InGaZnO4 [P2/m], Ga on Zn's site next to N on O's site, with its cations ordered, in its lowest form at each charge; DD-r2SCAN (remark: the supercell may bias an open shell's anisotropy; not checked against measurements); slope of the formation energy with tensile biaxial strain in the (001) plane (charge +1, Fermi level at the valence band top) 99 meV/%; slope of the formation energy with tensile strain under uniaxial stress along [100] (charge +1, Fermi level at the valence band top) 28 meV/%
bixbyite indium sesquioxide, defect pair of an interstitial F atom and an interstitial H atom (F_i–H_i), most favourable atomic arrangement for each defect charge; HSEsol (remark: the supercell may bias an open shell's anisotropy; not checked against measurements); slope of the formation energy with tensile biaxial strain in the (001) plane (charge +1, Fermi level at the valence band top, minimum over orientations) -195 meV/%; slope of the formation energy with tensile biaxial strain in the (001) plane (charge +1, Fermi level at the valence band top, maximum over orientations) -56 meV/%; slope of the formation energy with tensile strain under uniaxial stress along [110] (charge +1, Fermi level at the valence band top, minimum over orientations) -77 meV/%; slope of the formation energy with tensile strain under uniaxial stress along [110] (charge +1, Fermi level at the valence band top, maximum over orientations) 10 meV/%